[PBEsol+DMFT at 600 K with a fixed double counting] GaCo6Ge in P-6m2, double counting: fixed, bands: pbesol, kelvin: 600: magnetic-ion character at the poorer band edge in DMFT, set to 0 if gapless or if a wide band determines the gap = 0.00 %
[DFT (r2SCAN)] (01-13) CoBa4O4S surface in P3m1: surface energy = 0.46 J/m²
[DFT (r2SCAN)] Al4MoC3 in R-3m: mean atomic volume = 12.3 Å³ per atom
[DFT (r2SCAN)] Nb3Ag5 in C2/m: mean atomic volume = 17.6 Å³ per atom
[r2SCAN+U] VW2O6 in P42/mnm: enthalpy of formation = -2.21 eV per atom
[r2SCAN+rVV10] Be6SiP2S in P-4m2: bulk modulus B = 97 GPa
[DFT (r2SCAN)] FeSi2 (iron disilicide) in Fm-3m, (3 3 1) surface plane (remark: perhaps lowered by a distortion): surface energy = 1.61 J/m²
[DFT (r2SCAN)] Al5Mn3 in I-42d: enthalpy of formation = -0.26 eV per atom